Task: estimate the PBE+U result for Sr$_2$FeF$_6$ (Cmce).
Answer: volume 15.9 Å³ per atom

Task: estimate the PET-OMat-S+D3(BJ) (machine-learned potential) result for MgHgCl2Br2 (Cm).
Answer: formation energy -1.35 eV per atom